{"formula": "a free-standing (-111) film of 6 cation layers cut from monoclinic (P21/c) ZrO2", "case": "bare, doped with 2 Sm for Zr and 1 O vacancy per 44 Å² cell, dopants in the middle layers", "xc": "one-shot HSE06 on r²SCAN+rVV10 orbitals and geometries", "remark": "not checked against measurements", "Sm substitution energy, bixbyite-structure Sm2O3 consumed and monoclinic ZrO2 produced [eV per Sm]": 0.719}